DFT results

[r2SCAN meta-GGA] CuSbAsO6 (space group C2/c): magnitude of the Cu spin magnetic moment with spin-orbit coupling = 0.71 μB
[r²SCAN+rVV10] half-Heusler YbPdBi: magnitude of the Yb spin magnetic moment with spin-orbit coupling = 0.26 μB
[r2SCAN meta-GGA] Hf4CoZn3 (space group P4/mmm, no. 123): magnitude of the Co spin magnetic moment with spin-orbit coupling = 1.57 μB, total spin moment (SOC included) = 1.27 μB per formula unit
[r²SCAN+U] LaBi3Cr4O12 (space group Pm, no. 6): magnitude of the Cr spin magnetic moment with spin-orbit coupling = 2.39 μB
[r2SCAN meta-GGA] Rb2BaPu2O7 (space group I4/mmm, no. 139): magnitude of the Pu spin magnetic moment with spin-orbit coupling = 2.49 μB, total spin moment (SOC included) = 0.07 μB per formula unit
[r2SCAN meta-GGA] CePt2In (space group P63/mmc, no. 194): magnitude of the Ce spin magnetic moment with spin-orbit coupling = 0.73 μB, total spin moment (SOC included) = 0.79 μB per formula unit
[r²SCAN+U] NiTi3Sn2(PO4)6 (space group R3, no. 146): magnitude of the Ni spin magnetic moment with spin-orbit coupling = 1.72 μB, total spin moment (SOC included) = 2.00 μB per formula unit
[r²SCAN+U] Tl2MnPuCl8 (space group P-1, no. 2): magnitude of the Mn spin magnetic moment with spin-orbit coupling = 4.43 μB, magnitude of the Pu spin magnetic moment with spin-orbit coupling = 3.71 μB, total spin moment (SOC included) = 8.86 μB per formula unit